crystal  space group  method  result
orthorhombic Bi1 In1 La4 N1  Cmcm  r2SCAN+rVV10  resistivity times mean free path along worst axis 50.8 ×10⁻¹⁶ Ω m²; spin polarisation of current 0.0 %
MgVPd4  P4/mmm  r²SCAN  resistivity times mean free path along worst axis 28.1 ×10⁻¹⁶ Ω m²
orthorhombic Ir3 Si5 Zr2  Ibam  r²SCAN  resistivity times mean free path along worst axis 76.7 ×10⁻¹⁶ Ω m²
rhombohedral B4 Ca1 Ga3 O12  R32  r²SCAN  resistivity times mean free path along worst axis 360 ×10⁻¹⁶ Ω m²; spin polarisation of current -100 %
monoclinic Ga3 Si1 Sr3  C2/m  r²SCAN  resistivity times mean free path along worst axis 133 ×10⁻¹⁶ Ω m²
monoclinic Ca1 Cr1 O1 Te2  C2/m  r²SCAN  resistivity times mean free path along worst axis 164 ×10⁻¹⁶ Ω m²
tetragonal Cu1 Hf1  P4/nmm  r²SCAN  resistivity times mean free path along worst axis 18.3 ×10⁻¹⁶ Ω m²
tetragonal Al1 Mn1 Pd2  P4/mmm  r²SCAN  resistivity times mean free path along worst axis 19.0 ×10⁻¹⁶ Ω m²
tetragonal Eu1 Ru2 Si2  I4/mmm  r²SCAN  resistivity times mean free path along worst axis 19.3 ×10⁻¹⁶ Ω m²; spin polarisation of current 2 %
tetragonal Al4 Ba2 Sn1 Zn3  P-4m2  r²SCAN  resistivity times mean free path along worst axis 37.4 ×10⁻¹⁶ Ω m²
orthorhombic In2 Ru2 Y5  Cmce  r²SCAN  resistivity times mean free path along worst axis 58.7 ×10⁻¹⁶ Ω m²
monoclinic Al3 Pt2 Y2  C2/m  r²SCAN  resistivity times mean free path along worst axis 24.1 ×10⁻¹⁶ Ω m²; spin polarisation of current 11 %
hexagonal Ga2 Ni3 Zr1  P6_3/mmc  r²SCAN  resistivity times mean free path along worst axis 32.0 ×10⁻¹⁶ Ω m²
PtZn2Al6  Immm  r²SCAN  resistivity times mean free path along worst axis 18.0 ×10⁻¹⁶ Ω m²
tetragonal Ag1 Al1 Y6  I4/mmm  r²SCAN  resistivity times mean free path along worst axis 364 ×10⁻¹⁶ Ω m²
trigonal Ag4 Al7 Ga1  P-3m1  r²SCAN  resistivity times mean free path along worst axis 18.8 ×10⁻¹⁶ Ω m²
tetragonal Ga2 Pt9 Ta1  P4/mmm  r²SCAN  resistivity times mean free path along worst axis 23.6 ×10⁻¹⁶ Ω m²
tetragonal Pt3 Ru1 Si4 Th2  P-4m2  r²SCAN  resistivity times mean free path along worst axis 49.5 ×10⁻¹⁶ Ω m²
tetragonal Hf6 In1 Ti1  P4/mmm  r²SCAN  resistivity times mean free path along worst axis 21.9 ×10⁻¹⁶ Ω m²
Ca6CuIn3  P21/m  r²SCAN  resistivity times mean free path along worst axis 99.2 ×10⁻¹⁶ Ω m²
orthorhombic Ba2 Sr3 Zn2  Cmmm  r²SCAN  resistivity times mean free path along worst axis 41.4 ×10⁻¹⁶ Ω m²
Sr3Au2Al4  C2/m  r²SCAN  resistivity times mean free path along worst axis 46.6 ×10⁻¹⁶ Ω m²
monoclinic Bi1 P1 Sc4 Se2  P2/m  r²SCAN  resistivity times mean free path along worst axis 32.1 ×10⁻¹⁶ Ω m²
orthorhombic Ca1 Ga4 Pd2 Sr1  Amm2  r²SCAN  resistivity times mean free path along worst axis 18.2 ×10⁻¹⁶ Ω m²
orthorhombic Co1 Nb1 P1  Pnma  r²SCAN  resistivity times mean free path along worst axis 25.8 ×10⁻¹⁶ Ω m²; spin polarisation of current 41 %
monoclinic Ag2 O6 Ru1 Sr2  C2/m  r²SCAN  resistivity times mean free path along worst axis 110 ×10⁻¹⁶ Ω m²; spin polarisation of current 100 %
monoclinic Ni1 Pt3 Te8  C2/m  r2SCAN+rVV10  resistivity times mean free path along worst axis 27.5 ×10⁻¹⁶ Ω m²; spin polarisation of current 13 %
tetragonal Au1 La1 Pt2 Si1  P4/nmm  r²SCAN  resistivity times mean free path along worst axis 24.5 ×10⁻¹⁶ Ω m²
orthorhombic Bi1 Sc1 Zr2  Cmcm  r²SCAN  resistivity times mean free path along worst axis 30.6 ×10⁻¹⁶ Ω m²
orthorhombic Sc1 Y1  Pmma  r²SCAN  resistivity times mean free path along worst axis 32.1 ×10⁻¹⁶ Ω m²; spin polarisation of current 1 %
tetragonal Al1 La1 Sc1  P4/nmm  r²SCAN  resistivity times mean free path along worst axis 51.3 ×10⁻¹⁶ Ω m²; spin polarisation of current 10 %
orthorhombic Mg1 Sc1 Y1  Cmcm  r²SCAN  resistivity times mean free path along worst axis 47.9 ×10⁻¹⁶ Ω m²; spin polarisation of current -4 %